Calculated properties

NiB (Cmcm)
functional: PBE
electronic density of states near the Fermi level (within about 0.2 eV): 0.283 states/eV per atom
mean carrier speed at the Fermi energy: 4.833 10⁵ m/s

SiGe (P3m1), neutral Si vacancy (site 2 of 6), 48-atom cell
functional: PBE
remark: doubtful: the moment doesn't fit the electron count, so bands are partly filled on this k-mesh
total spin moment per cell: 0.513 Bohr magnetons
largest local magnetic moment (spin contribution): 0.066 Bohr magnetons

AuAg9In2 (P4/mmm), neutral Ag vacancy (site 1 of 4), 24-atom cell
functional: revPBE+D3(BJ)
electronic density of states near the Fermi level (within about 0.4 eV): 0.291 states/eV per atom

InGa3As4 (P3m1)
functional: PBEsol
E<sub>form</sub>: -0.25 eV/atom

TaNbN (100) surface (#129), 6.3 Å thick layer
functional: PBEsol
remark: doubtful: it includes the strain energy of another functional's geometry
surface energy per unit area: 2.68 J m⁻²

WSSe (#8)
functional: MACE-MPA-0+D3(BJ) (machine-learned potential)
mean atomic volume: 19.1 Å^3/atom

Si3GeO8 (P3m1)
functional: PBEsol
E<sub>form</sub>: -2.42 eV/atom

Al2In2PAs3 (Pm)
functional: r2SCAN
mean atomic volume: 24.8 Å^3/atom